First-principles data

When an O atom (bonded to 1 In and 3 Zn; 3.00 Å from the defect) at an O vacancy (charge +2; the missing O was bonded to 2 In and 2 Zn; nearest metals Zn at 2.2 Å, Zn at 2.7 Å, In at 2.8 Å, In at 3.0 Å and Zn at 3.1 Å) in amorphous ternary oxide containing indium and zinc in a mole ratio of 1 to 2 is calculated with DFT (r2SCAN) (remark: not checked against measurements; a learned potential made the glass; without the cell's charged background, about 0.2 eV higher per unit of positive charge; with the core hole its sign may differ), the initial-state contribution to the O 1s binding energy shift from the average over O atoms in the defect-free film is 0.15 eV and the initial-state contribution to the O 1s binding energy shift, referenced to the same atom with no defect present is 0.32 eV.
When an O atom (bonded to 1 In and 3 Ga; 3.94 Å from the defect) at interstitial H (charge -1; as a hydroxyl; nearest metals Ga at 2.3 Å, In at 2.7 Å, In at 2.8 Å, In at 3.1 Å and Ga at 3.2 Å) in amorphous In-Ga-Zn-O (In:Ga:Zn = 2:3:1) is calculated with DFT (r2SCAN) (remark: not checked against measurements; a learned potential made the glass; it may ionize in a larger cell; metals trap two of the electrons, and in HSE06 such forms are almost never as stable as charge +1; without the cell's charged background, about 0.2 eV higher per unit of positive charge; with the core hole its sign may differ), the initial-state contribution to the O 1s binding energy shift from the average over O atoms in the defect-free film is 0.44 eV and the initial-state contribution to the O 1s binding energy shift, referenced to the same atom with no defect present is 0.14 eV.
We ran DFT (r2SCAN) on an O atom (bonded to 2 Ga and 1 Zn; 2.73 Å from the defect) at interstitial H (charge -1; as a hydroxyl; nearest metals Zn at 2.4 Å, Zn at 2.4 Å, Zn at 2.5 Å, Ga at 2.6 Å and Zn at 2.8 Å) in amorphous Ga-Zn oxide (Ga:Zn = 1:5) (remark: not checked against measurements; a learned potential made the glass; metals trap two of the electrons, and in HSE06 such forms are almost never as stable as charge +1; without the cell's charged background, about 0.2 eV higher per unit of positive charge; with the core hole its sign may differ) and found that its initial-state contribution to the O 1s binding energy shift from the average over O atoms in the defect-free film is -0.18 eV and its initial-state contribution to the O 1s binding energy shift, referenced to the same atom with no defect present is 0.00 eV.
When an O atom (bonded to 1 Ga and 2 Zn; 2.64 Å from the defect) at an O vacancy with one H 2.2 Å away (charge -1; as H on metal; the missing O was bonded to 3 Ga; the metals nearest to the vacant site are Ga at 1.6 Å, Ga at 1.6 Å, Ga at 2.5 Å, Ga at 3.2 Å and Ga at 3.3 Å) in amorphous In-Ga-Zn oxide (In:Ga:Zn = 1:3:2) is calculated with DFT (r2SCAN) (remark: not checked against measurements; a learned potential made the glass; metals trap two of the electrons, and in HSE06 such forms are almost never as stable as charge +1; without the cell's charged background, about 0.2 eV higher per unit of positive charge; with the core hole its sign may differ), the initial-state contribution to the O 1s binding energy shift from the average over O atoms in the defect-free film is -0.45 eV and the initial-state contribution to the O 1s binding energy shift, referenced to the same atom with no defect present is -0.19 eV.
When an O atom (bonded to 1 In and 2 Ga; 3.87 Å from the defect) at an O vacancy holding one H (charge -1; as H on metal; the missing O was bonded to 3 In and 1 Zn; nearest metals Zn at 2.1 Å, In at 2.3 Å, In at 2.5 Å, In at 2.5 Å and In at 2.8 Å) in amorphous InGaZnO4 with a low mass density of 5.53 g cm⁻³ is calculated with DFT (r2SCAN) (remark: not checked against measurements; a learned potential made the glass; it may ionize in a larger cell; metals trap two of the electrons, and in HSE06 such forms are almost never as stable as charge +1; without the cell's charged background, about 0.2 eV higher per unit of positive charge; with the core hole its sign may differ), the initial-state contribution to the O 1s binding energy shift from the average over O atoms in the defect-free film is 0.37 eV and the initial-state contribution to the O 1s binding energy shift, referenced to the same atom with no defect present is -0.38 eV.
When an O atom (bonded to 3 Ga; 3.25 Å from the defect) at an O vacancy with one H 2.9 Å away (charge -1; as H on metal; the missing O was bonded to 4 Ga; the metals nearest to the vacant site are Ga at 1.4 Å, Ga at 1.5 Å, Ga at 2.4 Å, Ga at 3.5 Å and Ga at 3.8 Å) in amorphous In-Ga oxide (In:Ga = 1:5) is calculated with DFT (r2SCAN) (remark: not checked against measurements; a learned potential made the glass; metals trap two of the electrons, and in HSE06 such forms are almost never as stable as charge +1; without the cell's charged background, about 0.2 eV higher per unit of positive charge; with the core hole its sign may differ), the initial-state contribution to the O 1s binding energy shift from the average over O atoms in the defect-free film is 0.35 eV and the initial-state contribution to the O 1s binding energy shift, referenced to the same atom with no defect present is -0.39 eV.
When an O atom (bonded to 3 Ga; 3.03 Å from the defect) at an O vacancy (charge 0; the missing O was bonded to 3 Ga; nearest metals Ga at 1.4 Å, Ga at 1.6 Å, Ga at 2.6 Å, Ga at 3.3 Å and Ga at 3.3 Å) in amorphous ternary oxide containing gallium and zinc in a mole ratio of 5 to 1 is calculated with DFT (r2SCAN) (remark: not checked against measurements; a learned potential made the glass; includes a lasting rearrangement of the glass; with the core hole its sign may differ), the initial-state contribution to the O 1s binding energy shift from the average over O atoms in the defect-free film is 0.30 eV and the initial-state contribution to the O 1s binding energy shift, referenced to the same atom with no defect present is -0.21 eV.
When an O atom (bonded to 3 In and 1 Zn; 3.72 Å from the defect) at interstitial H (charge +1; as a hydroxyl; nearest metals In at 2.4 Å, Zn at 2.6 Å, In at 2.6 Å, In at 2.9 Å and Ga at 3.0 Å) in amorphous In-Ga-Zn-O (In:Ga:Zn = 3:1:1) is calculated with DFT (r2SCAN) (remark: not checked against measurements; a learned potential made the glass; without the cell's charged background, about 0.2 eV higher per unit of positive charge; with the core hole its sign may differ), the initial-state contribution to the O 1s binding energy shift from the average over O atoms in the defect-free film is -0.02 eV and the initial-state contribution to the O 1s binding energy shift, referenced to the same atom with no defect present is 0.21 eV.